First-principles data

Compound & Space group & Case & Theory & Remark & Result \\
\hline
Hf0.5Zr0.5O2:Mn (9.38 cat%) in the monoclinic P21/c phase with compensating V_O on 4.69% of sites & - & σ = 0, single SQS configuration, Zr15Hf14Mn3O61 & HSE06 on r²SCAN+rVV10 geometries & not checked against measurements & calculated bandgap (counting any defect levels) 3.29 eV \\
dissociative electron capture by gaseous RuH(PF3) to give Ru(PF3) + H⁻ & - & - & PBE0-D3(BJ)//ωB97X-D3(BJ) & not checked against measurements & thermochemical threshold E_th(0 K) 2.15 eV \\
O vacancy in amorphous In–Ga–Zn–O with a cation ratio In:Ga:Zn of 2:1:2 & - & structure 6, 161 atoms per cell, E_F = E_C, μ = ½E(O2) & DD-PBE0 & a learned potential made the glass; not checked against measurements; the highest saddle's energy is only estimated; corrected for the glass's own relaxation & E_form,min + E_mig (long-range), charge +2 4.04 eV \\
fcc Cu(111) leads across roughly 15 Å of liquid-quenched TiN & - & the lowest in energy of 3 small samples, listed from the bottom up, close-packed rows parallel, the two leads twinned & PBEsol & the same calculation in r2SCAN missed its lab check; a learned potential made the glass; the film is partly ordered & unrelaxed work of separation at the weakest rigid cut 2.61 J/m²; relaxed W_sep, weakest rigid-cut plane 2.11 J/m²; rigid work of separation between the lower Cu and the TiN 2.61 J/m²; unrelaxed separation work between the TiN and the overlying Cu 2.73 J/m² \\
NiTaGe & Pnma & r2SCAN-optimized geometry with lattice parameters b < a < c & r²SCAN + Boltzmann transport with a constant mean free path & not checked against measurements & three-axis average of the transverse orbital MR at a field-mean free path product of 100 T nm 1.5 %; three-axis average of the transverse orbital MR at a field-mean free path product of 1000 T nm 36 %; longitudinal orbital magnetoresistance Δρ/ρ at Bℓ = 100 T nm, averaged over three axes 0.86 %; longitudinal orbital magnetoresistance Δρ/ρ at Bℓ = 1000 T nm, averaged over three axes 19 % \\
aqueous [Cr(C2H4O7P2)(H2O)4]⁻ & - & octahedral, quartet, ligand bound by 2 phosphoryl O, protonated at alcohol O; ligand, in any protonation state: 1-hydroxyethane-1,1-diphosphonate & B3LYP-D4/C-PCM with no outer waters & - & length of the O–H bond to the most positive H atom 0.972 angstrom; zero-point vibrational energy (ZPVE) 490.2 kJ/mol; chromium coordination number (CN) 6 \\
β-Si3N4 & P63/m & S_{N} defect, isotropic average, 1 × 10²⁰ cm⁻³ defects of charge +1 at the N(2c) site on the C_3 axis, excluding scattering by free carriers & r²SCAN + T-matrix and Boltzmann transport & this method missed its lab check on dopants that give free carriers; the defect's scattering is probably a little low; this method makes the pure crystal's conductivity far too high & thermal resistivity increment ΔW (300 K) 3.2 m K/kW \\
the gas-phase dissociative ionization e⁻ + Zr(SiMe3)Cl3 → ZrCl3⁺ + SiMe3 + 2 e⁻ & - & - & B2GP-PLYP-D3(BJ)//ωB97X-D3(BJ) & not checked against measurements & thermochemical threshold E_th(0 K) 10.36 eV \\
gas-phase electron-impact dissociative ionization As(SiH3) + e⁻ → SiH3⁺ + As + 2e⁻ & - & - & PBE0-D3(BJ)//ωB97X-D3(BJ) & not checked against measurements & thermochemical threshold E_th(0 K) 10.69 eV \\
F at the fcc Cu Σ9 (221)[1-10] symmetric tilt GB & - & Γ = 1/0.77 atoms/nm² & PBEsol & only its sign in r2SCAN was checked against measurements & Δ(2γ_int) per solute atom in the Rice-Wang model, solute at its most stable site on either fracture surface (negative = embrittling) -2.11 eV \\
Si3Ge in the P-4m2 structure with 2.08% substitution of Si by Sb (7.5×10²⁰ cm⁻³) & - & ordered alloy, periodic array of neutral dopants, site beside 2 Si and 2 Ge, at the undoped r2SCAN lattice, site symmetry mm2, no spin-orbit coupling & LAK on r²SCAN geometries & not checked against measurements; another form is close in energy, and other methods may prefer it & energy of the conduction valley at 0.33 of the way from Γ to Z relative to the band edge (undoped host) 0.156 eV; change on doping in the energy of the conduction valley at 0.33 of the way from Γ to Z relative to the band edge -0.008 eV \\
hafnon (HfSiO4) & - & V_{O}–V_{Si} center, charge -2, atom: O with 2 Hf at 1.92 to 1.99 Å, 1.7 Å from the defect & PBEsol ΔSCF on r²SCAN geometries & such values missed their lab check & O 1s core-level shift (CLS) referenced to the ideal bulk crystal -2.90 eV \\
amorphous oxide of In and Ga in the atomic ratio 2:1 & - & O atom (neighbours Ga at 1.91 Å (which has 5 O), In at 2.23 Å (6 O), In at 2.47 Å (6 O), In at 2.50 Å (6 O), In at 2.52 Å (5 O); 2.79 Å from the defect) at interstitial H (charge -1; as H on metal; nearest metals In at 1.8 Å, In at 2.2 Å, Ga at 2.3 Å, In at 2.6 Å and Ga at 3.5 Å) & HSE06 ΔSCF on r²SCAN geometries & not checked against measurements; a learned potential made the glass; usually not the lowest form at this charge; without the cell's charged background, about 0.2 eV higher per unit of positive charge & O 1s core-level binding energy shift relative to the O average in the defect-free film -0.26 eV \\
Si & - & Ga_{Si}–Pt_{Si} center, N↑ − N↓ equivalent to 1 μB at q = 0 and 0 μB at q = -1 & HSE06 & the spin is unsure & total mass-weighted distortion ΔQ (0/-1) 3.04 amu^½ Å; largest shift in atomic position between the relaxed 0 and -1 charge states 0.16 angstrom \\
Si(100)-(2×1), with one H on each dimer atom versus amorphous SiO2 with 4.1 OH per nm² & - & initial uptake of tricarbonyl(trimethylenemethane)ruthenium with no inhibitor, precursor at 10 Pa & transition-state theory on ωB97M-V//r²SCAN+rVV10 (no better than guessing on published processes) & r2SCAN+rVV10 missed its lab check on sticking probabilities; first steps on ideal surfaces, not a film's selectivity; one patch of a glass that a learned potential made; the limits are for a further step that takes 1 s or no time; the reference surface relaxed to a lower form; the slab has a lower form; this approach missed its lab check on selectivity; uptake on H-terminated Si is rough & lower bound on log10 of the ratio of the uptake rate on H-terminated Si to that on SiO2 at 350 °C -6.3; upper bound of log₁₀ of the uptake rate on hydrogen-terminated silicon relative to SiO2 at 350 °C -3.5 \\
bare Mo(110) & - & reaction [C2H5O]* + HfCl4 → Cl* + [C2H5O]HfCl3 at a full inhibitor layer of ethanol (bound by EtOH → C2H5O* + ½ H2; 5.9 per nm²), 1.54 nm² cell, gas at 10 Pa & transition-state theory on optB88-vdW//r²SCAN+rVV10 & not checked against measurements; the separated products may be too high; with estimated vibrations & common logarithm of k_des in s⁻¹ for the volatile product at 250 °C 12.5 \\